{"compound": "Sr4Zn2As2BiSb", "space_group": "Cm", "method": "BLYP", "remark": "doubtful: it includes the strain energy of another functional's geometry", "enthalpy of mixing ΔH_mix from the Cmc21 end members Sr2ZnAsBi and Sr2ZnAsSb [meV/atom]": 0.785}